Relaxed structures from a DFT study of ScCp3 adsorbed on Al/Sc-terminated Al3Sc(111) precovered with 6.9 H per nm²

They can include metastable forms and reference structures, such as a clean host or a free molecule. Learned potentials proposed many of the starting structures, and made any amorphous part.

A slab (Al84H14Sc28), relaxed in rev-vdW-DF2 with the first 56 atoms held:
126
Lattice="15.3199 0 0 -7.66 13.2674 0 0 0 30" pbc="T T F"
Sc 0 0 6
Al 7.66 0 6
Al 2.736 0.948 6
Al 10.396 0.948 6
Sc 5.471 1.895 6
Al 13.131 1.895 6
Al 0.547 2.843 6
Al 8.207 2.843 6
Al 3.283 3.791 6
Sc 10.943 3.791 6
Al -1.641 4.738 6
Al 6.019 4.738 6
Sc 1.094 5.686 6
Al 8.754 5.686 6
Al -3.83 6.634 6
Al 3.83 6.634 6
Al -1.094 7.581 6
Sc 6.566 7.581 6
Al 1.641 8.529 6
Al 9.301 8.529 6
Sc -3.283 9.477 6
Al 4.377 9.477 6
Al -0.547 10.424 6
Al 7.113 10.424 6
Al -5.471 11.372 6
Sc 2.189 11.372 6
Al -2.736 12.32 6
Al 4.924 12.32 6
Al 6.019 0.316 8.364
Al 13.678 0.316 8.364
Al 1.094 1.264 8.364
Sc 8.754 1.264 8.364
Al 3.83 2.211 8.364
Al 11.49 2.211 8.364
Sc -1.094 3.159 8.364
Al 6.566 3.159 8.364
Al 1.641 4.107 8.364
Al 9.301 4.107 8.364
Sc 4.377 5.054 8.364
Al 12.037 5.054 8.364
Al -0.547 6.002 8.364
Al 7.113 6.002 8.364
Al 2.189 6.95 8.364
Sc 9.848 6.95 8.364
Al -2.736 7.897 8.364
Al 4.924 7.897 8.364
Sc 0 8.845 8.364
Al 7.66 8.845 8.364
Al -4.924 9.793 8.364
Al 2.736 9.793 8.364
Al -2.189 10.74 8.364
Sc 5.471 10.74 8.364
Al 0.547 11.688 8.364
Al 8.207 11.688 8.364
Sc -4.377 12.636 8.364
Al 3.283 12.636 8.364
Sc 12.043 0.629 10.719
Al 4.399 0.655 10.738
Sc 2.196 2.524 10.72
Al 12.594 3.47 10.739
Al 0.019 4.435 10.733
Sc 7.659 4.426 10.727
Sc -2.192 6.308 10.72
Al 5.467 6.32 10.735
Sc 3.277 8.218 10.733
Al 6.025 9.146 10.738
Al -1.676 9.162 10.731
Al 1.088 10.113 10.735
Sc 8.758 10.104 10.722
Sc -1.088 12.008 10.724
Al -6.034 12.953 10.736
Al -0.524 1.571 10.765
Al 7.128 1.6 10.774
Al 9.861 2.517 10.777
Al 4.907 3.501 10.766
Al 2.733 5.39 10.762
Al 10.411 5.37 10.77
Al 8.234 7.245 10.768
Al 0.52 7.28 10.758
Al -4.393 8.213 10.773
Al 3.827 11.045 10.775
Al -3.821 11.079 10.762
Al 6.554 11.982 10.814
Al 1.63 12.958 10.777
Al 2.792 0.902 13.142
Al 13.201 1.904 13.12
Sc 5.464 1.958 13.128
Sc 11.014 3.777 13.134
Al -1.583 4.681 13.132
Al 5.926 4.779 13.149
Sc 1.064 5.731 13.116
Sc 6.57 7.544 13.097
Al 1.55 8.536 13.119
Sc -3.304 9.519 13.12
Al -0.566 10.358 13.139
Sc 2.142 11.335 13.132
Al -5.422 11.418 13.116
Sc -7.627 13.266 13.142
Al 7.65 0.058 13.211
Al 10.38 0.913 13.203
Al 8.267 2.839 13.203
Al 0.572 2.882 13.172
Al 3.228 3.853 13.174
Al 8.813 5.672 13.202
Al 3.839 6.638 13.206
Al -3.854 6.678 13.205
Al -1.163 7.609 13.168
Al 9.278 8.495 13.198
Al 4.418 9.478 13.225
Al 7.095 10.379 13.194
Al 4.886 12.285 13.182
Al -2.705 12.386 13.17
H 13.58 0.364 14.141
H 11.67 2.11 14.149
H 3.693 2.259 14.136
H 6.558 3.365 14.143
H 12.249 5.069 14.147
H 7.122 5.855 14.121
H -0.689 6.023 14.139
H 2.173 7.122 14.141
H 2.68 9.625 14.138
H -5.038 9.926 14.143
H -2.103 10.846 14.143
H 0.372 11.617 14.148
H 8.305 11.572 14.139
H 1.266 1.31 14.156
